Simulation summary

Within r²SCAN+rVV10, monolayer Al2SSe2 in the α-In2Se3 structure with atomic sequence Se–Al–S–Al–Se from bottom to top (in a form with both metals fourfold, on the polar form's lattice) (remark: not checked against measurements) is found to have a total-energy difference E − E(polar) of 217.88 meV per 5-atom cell.

Within r²SCAN, one additional O atom incorporated in an amorphous TaB2 matrix (in one cell, at the highest saddle of the easiest endless path, with nearby atoms Ta 1.98, Ta 2.00, Ta 2.04, B 2.07, B 2.10 Å away, without zero-point energy) (remark: not checked against measurements; a saddle's energy may be too low, if the glass itself settled; for H in metallic glasses such barriers are mostly above the measured ones; a learned potential made the glass) is found to have an activation energy Qp for permeation from gaseous triplet O2 on a per-atom basis of 0.59 eV.

Within harmonic transition-state theory on optB88-vdW//rev-vdW-DF2, TiCl4* → TiCl3* + Cl* on Si-terminated C54-TiSi2(111) with 5.9 I/nm² preadsorbed (1.36 nm² of surface per periodic cell) (remark: the same calculation in rev-vdW-DF2 missed its lab check on clean surfaces' barriers; the layer has a lower arrangement that the search missed; any barrier to entering the layer is left out; only an estimate, as no saddle converged; may be too fast, as any rise to the separated fragments isn't counted) is found to have a log10 of the probability of reaction per impinging gas molecule at 300 °C, provided the layer does not block it of -3.8.

B on Si's site with added H near the interface of SiO2 on Si0.75Ge0.25(001) strained to Si (in the Si0.75Ge0.25, 3.5 Å away from interface 1) was studied in HSE (remark: one site in one model; not checked against measurements), where its H passivation (binding) energy vs. interstitial H at 8.3 Å depth in Si0.75Ge0.25, EF − E_VBM = 0 in Si0.75Ge0.25, positive if bound equals 0.94 eV, its H binding energy, interstitial reference 8.3 Å into the Si0.75Ge0.25 (positive = bound), EF at the Si0.75Ge0.25 midgap equals 0.94 eV and its binding energy (bound if positive) versus interstitial H at a depth of 8.3 Å in Si0.75Ge0.25, Fermi energy at the CBM of Si0.75Ge0.25 equals 0.02 eV.

Within r²SCAN+rVV10, the reaction Si-O-H* + Sn(NMe2)4 → Si-O-Sn(NMe2)3* + HNMe2 (next cycle's ligand exchange; following O-H* + SiCl4 → O-SiCl3* + HCl and then O-SiCl3* + H2O → O-SiCl2(OH)* + HCl and then O-SiCl2(OH)* + H2O → O-SiCl(OH)2* + HCl and then O-SiCl(OH)2* + H2O → O-Si(OH)3* + HCl; the grafted Si is bonded to one O of the surface) on α-cristobalite SiO2(101) surface with 4.9 single silanol groups/nm² (calculated in a cell of 1.63 square nanometers) is found to have a final length of the Sn-O bond formed in the reaction of 1.95 Å.

The reaction Ge-Ge + CH3OH → Ge-OCH3 + H-Ge of one molecule with one Ge-Ge bond in amorphous phase of GeSe (at a 2.72 Å bond chosen as representative, where the Ge under attack is bound to 2 Se and 1 Ge and the departing Ge to 2 Se and 2 Ge, the latter's back bonds at 114°, 115° and 127° to the bond) was studied in transition-state theory on r²SCAN+rVV10 (remark: not checked against measurements; a learned potential made the glass; may be several orders of magnitude too high; includes a lasting rearrangement of the glass; no tunnelling or back reaction), where its log10 of the reaction rate per bond in s⁻¹ at 25 °C, in equilibrium with the gas at 1 bar equals -27.5.

an extra Ge atom in amorphous SiOₓ with x = 1.5 (q = +1 e, Fermi level in mid-gap, arithmetic mean over the global-minimum sites of the cells) was studied in HSE06 on r²SCAN geometries (remark: not checked against measurements; the glass is a bond-switching model; charge or spin leaves the guest in some cells), where its solution energy with a gas-phase Ge atom as reference equals -0.38 eV.

Within r²SCAN, an O atom (bonded to 1 In and 2 Zn; 3.99 Å from the defect) at interstitial H (charge +1; as a hydroxyl; nearest metals Zn at 2.2 Å, In at 2.5 Å, Zn at 2.5 Å, In at 2.5 Å and In at 2.6 Å) in amorphous 5:1:6 indium-gallium-zinc oxide (remark: such values missed their lab check; a learned potential made the glass) is found to have a ¹⁷O quadrupole coupling constant (C_Q) of -3.43 MHz and an electric-field-gradient (EFG) asymmetry η of 0.73.

A technetium-for-zinc substitution in B4 ZnO (charge +3, spin 1, about C3v symmetry, nucleus: Zn with 4 O at 1.95 to 2.09 Å, 3.45 Å from the atom with the most spin, mean of 3 alike) was studied in DD-PBE0 on HSE06 geometries (remark: the isotropic part lacks core polarization), where its a_iso(⁶⁷Zn) equals 3.02 MHz and its axial component (A∥ − A_iso)/2 of the ⁶⁷Zn hyperfine tensor equals 0.40 MHz.

Within optB88-vdW//rev-vdW-DF2, the reaction Rh(EtCp)(cod)* → Rh(cyclo[CCH2CH2CHCHCH2CH2CH])(EtCp)* + H* on Rh(211) precovered with 7.9 NH per nm² (1.78 nm² cell, cod: 1,5-cyclooctadiene) (remark: the same calculation in rev-vdW-DF2 missed its lab check on clean surfaces' barriers; any barrier to entering the layer is left out) is found to have a transition-state energy relative to the gas-phase reactant of -0.47 eV.

The reaction WCl5 → WCl4* + Cl* (dissociative adsorption) on bare W(110) facet (cell cross-section 1.13 nm² parallel to the surface) was studied in r²SCAN+rVV10, where its TS bond length of the W–Cl bond that is cleaved equals 2.82 Å and its lower bound on ν_imag at the transition state equals 50 cm-1.

An In atom (bonded to 6 O; 3.59 Å from the defect) at an O vacancy holding one H (charge +1; as H on metal; the missing O was bonded to 2 In and 1 Ga; nearest metals Ga at 1.8 Å, In at 2.1 Å, In at 2.6 Å, In at 3.2 Å and In at 3.7 Å) in amorphous 3:1:1 indium-gallium-zinc oxide was studied in r²SCAN (remark: not checked against measurements; a learned potential made the glass; without the cell's charged background, about 0.2 eV higher per unit of positive charge; with the core hole its sign may differ), where its initial-state ΔBE(In 1s) vs. the In mean in the defect-free film equals -0.30 eV and its In 1s binding energy shift in the initial-state approximation, relative to the same atom without the defect equals 0.03 eV.

An O atom (of a hydroxyl; neighbours In at 2.22 Å (which has 6 O), In at 2.24 Å (4 O), In at 2.46 Å (6 O); H at 1.004 Å; 1.0 Å from the defect) at interstitial H (charge -1; as a hydroxyl; nearest metals In at 2.5 Å, In at 2.6 Å, In at 2.7 Å, In at 2.8 Å and In at 2.9 Å) in In2O3 (amorphous) was studied in LAK on r²SCAN geometries (remark: such values missed their lab check; a learned potential made the glass; it may ionize in a larger cell; metals trap two of the electrons, and in HSE06 such forms are almost never as stable as charge +1; includes a lasting rearrangement of the glass), where its ¹⁷O quadrupole coupling constant (C_Q) equals -4.01 MHz and its electric-field-gradient (EFG) asymmetry η equals 0.14.

the 8-formula-unit perovskite SrZrO3 cell containing 2 Nd in place of Sr and 1 vacant Sr site (cell relaxed to zero stress, most favorable configuration found, in space group Pm, pseudocubic coordinate system with a ≤ b ≤ c) was studied in GGA-PBEsol (remark: not checked against measurements; includes local shifts around the defects), where its mean Zr polar displacement along the a axis equals 0.032 Å, its average polar displacement of Zr along b equals 0.000 Å and its polar displacement parallel to c averaged over zirconium sites equals 0.034 Å.

perovskite-phase PbTiO3 ((111) film at +2% biaxial strain, space group Cm, pseudocubic axes a ≤ b ≤ c, single domain at 0 K and fixed strain) was studied in r²SCAN+rVV10 with PBEsol's Born charges and ε∞ (remark: this method missed its lab check; the cell is polar, so this may be a frozen ferroelectric's response), where its mean static relative permittivity equals 189, its through-thickness static relative permittivity equals 157, its static dielectric tensor component εaa equals 263, its static permittivity in the b direction equals 263 and its total (ionic + electronic) dielectric constant in the c direction equals 41.3.

the O interstitial near the amorphous Al2O3/monolayer MoS2 interface (2.1 Å from interface 1 inside amorphous Al2O3, coordinated by 1 Al + 1 O in the +2 charge state and by 2 Al + 1 H in the -2 state) was studied in HSE06+D3(BJ) (remark: one site in one model; the glass itself may hold the carrier; includes a wider rearrangement of the stack; not converged with the cell's size; an unsure charge correction; this method missed its lab check; includes rebonding), where its ΔQ (+2/0) equals 19.4 amu^½ Å.